Y(OH)2(H2O)-OSi(OH)3 (cluster model of yttrium silicate) undergoing acid hydrolysis of its Y-O bond by H3O⁺ in water, 3 more waters included explicitly, 1 mol dm⁻³ etchant, proceeds by hydrolysis by LC-ωPBE-D3(BJ)/SMD//B3LYP-D4 (remark: this method missed its lab check; the change with temperature is unreliable; the metal has fewer neighbors than in many solids, so may react far more easily than its film; the metal may hold too few waters; ωB97M-V's barriers on metals are below measured ones; forms with a further bridge, which can be much lower, were left out) → log10(k_Eyring/s⁻¹) per bond at 80 °C with 1 mol/L etchant 5.9, log10(k_Eyring/s⁻¹) per bond at 160 °C with 1 mol/L etchant 7.0
bare Si(100) in the p(2×2) buckled-dimer reconstruction, C atom (in C4H13N2Si; bonded to 3 H and N; C-N 1.45 Å) of reacted SiH(NMe2)3 (split into C4H13N2Si (on Si) and C2H6N (on Si)), θ = 0.85 nm⁻² by HSE06 ΔSCF on r2SCAN+rVV10 geometries (remark: not checked against measurements; other products may be lower) → C 1s XPS chemical shift vs. gas-phase SiH[N(CH3)2]3 (C bonded to 3 H and N) -0.15 eV
gaseous SbH2(NiPr2)⁺, doublet, cation of: (diisopropylamido)dihydridoantimony by ωB97X-D3(BJ) (remark: the ion is at best metastable) → antimony–hydrogen distance (centre to ligand) 1.695 Å, distance between Sb and N 2.118 Å, H–Sb–H interatomic angle 93 °, θ(H–Sb–N) 92 °
a-Ga-Zn-O (cation ratio Ga:Zn = 5:1), O atom (bonded to 2 Ga and 1 Zn; 3.08 Å from the defect) at an O vacancy with one H 2.1 Å away (charge -1; as H on metal; the missing O was bonded to 3 Ga; the metals nearest to the vacant site are Ga at 1.5 Å, Ga at 1.7 Å, Ga at 2.5 Å, Ga at 3.5 Å and Zn at 3.5 Å) by HSE06 on r2SCAN geometries (remark: such values missed their lab check; a learned potential made the glass; metals trap two of the electrons) → NQCC C_Q for ¹⁷O 5.20 MHz
the gas-phase dissociation SbMe2(NEt2) → SbMe(NEt2) + CH3 by PBE0-D3(BJ)//ωB97X-D3(BJ) (remark: not checked against measurements) → BDE(0 K) 2.36 eV
gaseous MoOCl3, name: trichlorooxomolybdenum by G0W0@ωB97X-D3(BJ)//ωB97X-D3(BJ) (remark: not checked against measurements) → ionisation energy of occupied level 7, counted from the highest, degenerate levels grouped 13.1 eV, ionisation energy of occupied level 8, counted from the highest, degenerate levels grouped 13.7 eV, ionisation energy of occupied level 9, counted from the highest, degenerate levels grouped 14.0 eV, ionisation energy of occupied level 10, counted from the highest, degenerate levels grouped 14.2 eV, ionisation energy of occupied level 11, counted from the highest, degenerate levels grouped 14.2 eV, ionisation energy of occupied level 12, counted from the highest, degenerate levels grouped 15.2 eV
a-In–Ga–Zn–O with cation ratio In:Ga:Zn = 3:2:1, In atom (bonded to 5 O at 2.06 to 2.25 Å), defect-free, melt-quenched sample 5 by r2SCAN with semicore states (remark: such values missed their lab check, which had only other elements; a learned potential made the glass) → ¹¹⁵In NQCC (C_Q) 301 MHz
zinc-blende GaAs [F-43m], Se on As's site next to interstitial H, charge 0, atom: As with 4 Ga at 2.42 to 2.46 Å, 3.0 Å from the defect by r2SCAN ΔSCF (remark: such values missed their lab check; one k-point can split like atoms by about 0.3 eV) → ΔEB(As 3d) relative to the perfect crystal -0.14 eV, As 3d BE shift due to initial-state effects, relative to the perfect lattice -0.14 eV, final-state term of the As 3d CLS (referenced to the defect-free bulk) 0.00 eV
(101) face of α-cristobalite (SiO2) bearing 4.9 single silanols (≡Si–OH) per square nanometre, reaction O-B(NMe2)2* + H2O → O-B(NMe2)(OH)* + HNMe2 (co-reactant's ligand exchange; following O-H* + B(NMe2)3 → O-B(NMe2)2* + HNMe2; the grafted B is bonded to one O of the surface), 1.63 nm² supercell by transition-state theory on HSE06-D3(BJ)//r2SCAN+rVV10 with a ωB97M-V cluster correction (remark: r2SCAN+rVV10 missed its lab check on barriers; a lower path may exist) → log10 of the rate constant (s⁻¹) for reaction from the adsorbed state at 300 °C 4.1, log10 of the rate constant (s⁻¹) for reaction from the adsorbed state at 400 °C 5.3
a-In-Zn-O (cation ratio In:Zn = 1:5), Zn atom (bonded to 4 O; 2.54 Å from the defect) at interstitial H (charge -1; as a hydroxyl; nearest metals Zn at 2.4 Å, Zn at 2.4 Å, Zn at 2.5 Å, Zn at 2.6 Å and Zn at 2.6 Å) by LAK on r2SCAN geometries (remark: such values missed their lab check; a learned potential made the glass; it may ionize in a larger cell; metals trap two of the electrons, and in HSE06 such forms are almost never as stable as charge +1; includes a lasting rearrangement of the glass) → zinc-67 quadrupolar coupling C_Q 18.4 MHz
β-N4Si3, Ir at the Si position, charge -2, spin 1/2, about C1 symmetry, nucleus: Si with 4 N at 1.64 to 1.76 Å, 3.14 Å from the atom with the most spin by r2SCAN on HSE06 geometries (remark: the ground state is unsure) → Voronoi spin population of the atom 0.007 electrons
gas-phase protolysis Rh(acac)(cod) + (CH3)2NNH2 → Rh(CH3N(CH3)NH)(cod) + Hacac, Hacac: acetylacetone (enol), acac: acetylacetonate, cod: 1,5-cyclooctadiene by transition-state theory with Eckart tunneling on r2SCAN-D4//ωB97X-D3(BJ) (remark: the same calculation in ωB97M-V missed its lab check on rates) → log10 k at 100 °C (high-pressure limit, k in cm³ molecule⁻¹ s⁻¹) -26.2, log10 k at 200 °C (high-pressure limit, k in cm³ molecule⁻¹ s⁻¹) -24.1, log10 k at 300 °C (high-pressure limit, k in cm³ molecule⁻¹ s⁻¹) -22.7, log10 k at 400 °C (high-pressure limit, k in cm³ molecule⁻¹ s⁻¹) -21.6
baddeleyite (O2Zr), defect pair of Ta at the Zr position and interstitial O, charge 0, spin 1/2, about C1 symmetry, nucleus: O with 1 O at 2.03 Å and 3 Zr at 2.10 to 2.21 Å, 2.03 Å from the atom with the most spin by HSE (remark: this charge is never the stable one) → PAW-sphere p spin population of the atom 0.351 electrons
NbP [I41md], free-standing [110] NW (diameter 1.58 nm), periodic Nb29P29 cell of 58 atoms, current parallel to the wire, at 300 K by PBEsol on rescaled r2SCAN geometries (remark: not checked against measurements; partly reconstructed from the ideal cut; functionals differ widely on its moments) → ballistic Landauer conductance at μ − EF = -0.2 eV 4.70 G₀, ballistic Landauer conductance at μ − EF = -0.1 eV 5.40 G₀, ballistic Landauer conductance at μ − EF = +0.1 eV 4.85 G₀, ballistic Landauer conductance at μ − EF = +0.2 eV 4.07 G₀
bond scission in Ta(CH2)(CH3)* to give Ta(CH3)* and CH2* on the N-terminated ε-TaN(10-11) slab by optB88-vdW//rev-vdW-DF2 (remark: the same calculation in rev-vdW-DF2 missed its lab check) → intrinsic activation energy of the surface step, from the adsorbed reactant 0.61 eV
bilayer of GaSe-type GaInS2 (S-Ga-In-S from the bottom) on GaSe-type GaInS2 (S-In-Ga-S from the bottom) in AbbA BaaB stacking, sites labeled bottom to top, uppercase for anions and lowercase for cations by rev-vdW-DF2 with spin-orbit coupling (remark: not checked against measurements) → calculated energy gap 1.5 eV
K interstitial in a-W50Si20N30, relaxed from the largest voids, site-averaged by PBEsol on r2SCAN geometries (remark: not checked against measurements; a learned potential made the glass) → incorporation energy with respect to bulk K 2.69 eV
wurtzite OZn [P63mc], defect pair of Cu at the Zn position and S at the O position, charge +1, spin 1, about Cs symmetry, nucleus: Cu with 3 O at 1.88 to 1.90 Å and 1 S at 2.24 Å, part of the defect and with the most spin by r2SCAN on HSE06 geometries (remark: transition-metal guests' couplings missed their lab check; another electronic state than HSE06's; much of the isotropic part may be the PAW potential's error; the orbital term is left out, and may be large) → Fermi contact contribution to the ⁶³Cu hyperfine coupling -173 MHz
O interstitial near the amorphous Al2O3/bixbyite In2O3(001) interface, 2.7 Å into the amorphous Al2O3 layer from interface #2, charge-+2 geometry bonded to 1 Al + 1 In + 1 O, charge--2 geometry bonded to 2 Al + 2 In by HSE (remark: one site in one model; one charge is only metastable; includes a wider rearrangement of the stack; the defect moves or rebonds away from this site; not converged with the cell's size; its depth differs with its charge; this method missed its lab check) → 0/-2 thermodynamic transition level with respect to the VBM of bixbyite In2O3 2.62 eV, transition level below conduction band of bixbyite In2O3 (0/-2) -0.02 eV, ε(0/-2) − E_VBM, a-Al2O3 2.27 eV, EC − Et (0/-2, a-Al2O3) 3.17 eV
a-In–Ga–Zn–O with cation ratio In:Ga:Zn = 1:1:4, Zn atom (bonded to 4 O; 3.31 Å from the defect) at interstitial H (charge +1; as a hydroxyl; nearest metals Zn at 2.4 Å, Ga at 2.4 Å, Zn at 2.6 Å, In at 2.7 Å and Ga at 3.3 Å) by r²SCAN (remark: not checked against measurements; a learned potential made the glass; includes a lasting rearrangement of the glass; without the cell's charged background, about 0.2 eV higher per unit of positive charge; with the core hole its sign may differ) → initial-state chemical shift of the Zn 1s binding energy from its mean in the defect-free film -0.17 eV, initial-state Zn 1s core-level binding energy shift relative to the same atom in the defect-free structure -0.20 eV
dissociation of adsorbed AlH(CH3)2 into adsorbed Al(CH3)2 and H on the Br-covered, Al-terminated Al3Ti(110) surface (8.6 Br nm⁻²), surface cell area 1.4 nm² by r2SCAN+rVV10//rev-vdW-DF2 (remark: the same calculation in rev-vdW-DF2 missed its lab check on clean surfaces' barriers; the layer has a lower arrangement that the search missed; the surface itself rearranges; counts from the reactant's rearranged layer; may include a further rebuilding of the surface; a lower path, on which other bonds change too, may exist; it binds differently on the clean surface) → ETS(covered) − ETS(clean), both relative to the gas phase 0.70 eV
a Si vacancy near the interface of pseudomorphic Ge on Si(001), 7.5 Å into the Si from interface 1, at a site bonded to 4 Si, Fermi level at the VBM of Ge, against Si by HISS (remark: one site in one model; not checked against measurements) → E_form(q = 0) 4.85 eV, E_form(q = -1) 4.72 eV, E_form(q = -2) 4.90 eV
C [Fd-3m], substitutional Ru, charge -1, spin 1/2, about C3v symmetry, nucleus: C with 3 C at 1.49 to 1.50 Å and 1 Ru at 1.81 Å, 1.81 Å from the atom with the most spin by HSE → principal ¹³C hyperfine coupling constant of smallest magnitude 28.5 MHz, ¹³C hyperfine principal value A2 (intermediate in magnitude) 28.5 MHz, ¹³C hyperfine tensor eigenvalue with the largest absolute value 111 MHz, core-polarization contribution to the ¹³C isotropic hyperfine coupling constant -31.2 MHz
a-In–Ga–Zn–O with cation ratio In:Ga:Zn = 3:1:1, O atom (bonded to 2 In and 2 Ga; to 1 In and 2 Ga without the defect; 3.38 Å from the defect) at interstitial H (charge -1; as a hydroxyl; nearest metals Zn at 2.5 Å, In at 2.6 Å, In at 2.6 Å, Ga at 2.6 Å and In at 2.9 Å) by r²SCAN (remark: not checked against measurements; a learned potential made the glass; metals trap two of the electrons, and in HSE06 such forms are almost never as stable as charge +1; includes a lasting rearrangement of the glass; without the cell's charged background, about 0.2 eV higher per unit of positive charge; with the core hole its sign may differ) → initial-state chemical shift of the O 1s binding energy from its mean in the defect-free film 0.02 eV, initial-state O 1s core-level binding energy shift relative to the same atom in the defect-free structure -0.01 eV